{"compound": "Ba3Cr2S6 (barium chromium sulfide)", "space_group": "R-3c, #167", "method": "DFT (r2SCAN)", "Ba c-axis RMS displacement at 298 K [Å]": 0.106, "rms thermal displacement of Ba atoms normal to the c axis at 298 K [Å]": 0.096, "Cr c-axis RMS displacement at 298 K [Å]": 0.082, "rms thermal displacement of Cr atoms normal to the c axis at 298 K [Å]": 0.082, "S c-axis RMS displacement at 298 K [Å]": 0.090, "rms thermal displacement of S atoms normal to the c axis at 298 K [Å]": 0.094}